{"compound": "model SiOCH: methylated a-SiO2, 2.8 Si-CH3 nm⁻², 1.4 OH nm⁻²", "system": "H2 adsorbed on a full inhibitor layer of pivalic acid (bound by tBuCOOH + OH* → C5H9O2* + H2O; 0.7 per nm²), 1.45 nm² cell, gas at 10 Pa", "method": "transition-state theory on HSE06-D3(BJ)//r²SCAN+rVV10", "remark": "r2SCAN+rVV10 missed its lab check on layers' densities and losses; one patch of a glass that a learned potential made; the slab may have a lower form", "log₁₀ of the equilibrium fractional surface coverage of the undissociated molecule at 250 °C, reactions excluded": -6.5}